DFT results

Task: estimate the r2SCAN result for beta-Li3N [P63/mmc] (temperature: 300, doping: 21).
Answer: calculated band gap of the band structure used (negative for band overlap) 1.80 eV